Calculated properties

With RPBE on r2SCAN+rVV10 geometries, we obtain for one Mn atom on a substrate-free InSe single layer with an isolated Se vacancy in the uppermost Se plane (remark: not checked against measurements; a trap on the path costs more to leave; from below, a trap on the path costs more to leave; assumes that the spin changes freely; leaving the opening costs more) a barrier to pass through the sheet from where it lands (from above) of 0.80 eV and a barrier to pass through the sheet from where it lands (from below) of 0.22 eV. Calculations on one Sc atom on free-standing monolayer h-BN with a Stone-Wales defect with HSE06+rVV10 on r2SCAN+rVV10 geometries (remark: not checked against measurements; a trap on the path costs more to leave; from below, a trap on the path costs more to leave; the highest hop lies on one face, not in the crossing) yield a barrier to pass through the sheet from where it lands (from above) of 3.56 eV and a barrier to pass through the sheet from where it lands (from below) of 0.67 eV. With r2SCAN+rVV10, we obtain for single Mo atom on freestanding 1T-SnS2 monolayer with one S vacancy in the top S layer (remark: not checked against measurements; a trap on the path costs more to leave; from below, a trap on the path costs more to leave) a barrier to pass through the sheet from where it lands (from above) of 0.70 eV and a barrier to pass through the sheet from where it lands (from below) of 1.19 eV. With rev-vdW-DF2 on r2SCAN+rVV10 geometries, we obtain for lone niobium adatom on suspended monolayer 1H-MoSe2 with one oxygen dopant replacing an Se atom of the upper face (remark: not checked against measurements; a trap on the path costs more to leave; from below, a trap on the path costs more to leave; the highest hop lies on one face, not in the crossing; assumes that the spin changes freely) a barrier to pass through the sheet from where it lands (from above) of 0.96 eV and a barrier to pass through the sheet from where it lands (from below) of 0.16 eV. With RPBE on r2SCAN+rVV10 geometries, we obtain for one Cd atom on a substrate-free InSe single layer with an isolated Se vacancy in the uppermost Se plane (remark: not checked against measurements) a barrier to pass through the sheet from where it lands (from above) of 1.50 eV and a barrier to pass through the sheet from where it lands (from below) of 1.42 eV. Calculations on one Br atom on free-standing graphene with a divacancy whose 4 rim atoms each carry one H with RPBE-D3(0) on r2SCAN+rVV10 geometries (remark: r2SCAN+rVV10 missed the one such barrier measured; the atom probably desorbs more easily than it passes; partly strain, at r2SCAN+rVV10's lattice constant) yield a barrier to pass through the sheet from where it lands of 4.28 eV. Calculations on lone rhenium adatom on suspended monolayer 1H-WS2 with one oxygen dopant replacing an S atom of the upper face with r2SCAN+rVV10 (remark: not checked against measurements; a trap on the path costs more to leave; from below, a trap on the path costs more to leave; assumes that the spin changes freely) yield a barrier to pass through the sheet from where it lands (from above) of 2.30 eV and a barrier to pass through the sheet from where it lands (from below) of 2.12 eV. With HSE06+rVV10 on r2SCAN+rVV10 geometries, we obtain for single Hf atom on freestanding 1T-TiS2 monolayer with one S vacancy in the top S layer (remark: not checked against measurements; the atom pulls one of the sheet's from its place; a trap on the path costs more to leave; from below, a trap on the path costs more to leave) a barrier to pass through the sheet from where it lands (from above) of 0.85 eV and a barrier to pass through the sheet from where it lands (from below) of 0.70 eV. Calculations on one Si atom on isolated single-layer h-BN with a tetravacancy of one N and its three neighbours, functionalized with 6 H atoms, one on each rim atom with rev-vdW-DF2 on r2SCAN+rVV10 geometries (remark: r2SCAN+rVV10 missed the one such barrier measured; the atom probably desorbs more easily than it passes; assumes that the spin changes freely; partly strain, at r2SCAN+rVV10's lattice constant) yield a barrier to pass through the sheet from where it lands of 1.07 eV. With HSE06+rVV10 on r2SCAN+rVV10 geometries, we obtain for Cd (single atom) / free-standing pristine 1L GaSe (remark: not checked against measurements) a barrier to pass through the sheet from where it lands of 2.22 eV. Calculations on one Se atom on a free-standing trigonal-prismatic (1H) MoS2 monolayer with one missing S in each face at the closest possible spacing with rev-vdW-DF2 on r2SCAN+rVV10 geometries (remark: r2SCAN+rVV10 missed the one such barrier measured; bonds of the sheet break open; only between two bound sites, not for getting free; assumes that the spin changes freely; partly strain, at r2SCAN+rVV10's lattice constant) yield a barrier to pass through the sheet from where it lands of 3.76 eV. With r2SCAN+rVV10, we obtain for single In atom on freestanding graphene containing a C monovacancy at 2% biaxial tension (remark: not checked against measurements; assumes that the spin changes freely) a barrier to pass through the sheet from where it lands of 2.92 eV.